Simulation summary

When MnFe7 [I4/mmm] (shear strain of +1.8% between the [100] and [001] directions) is calculated with DFT (PBEsol), the nearest-neighbor distance averaged over all atoms is 2.386 angstrom, the minimum first-shell coordination distance d_min of Fe is 2.383 angstrom and the longest center-to-vertex distance in the Fe coordination polyhedron is 2.443 angstrom.